We ran r2SCAN+U on double perovskite LiLa2NbO6 (spin-unpolarized) and found that its bulk modulus B is 103 GPa.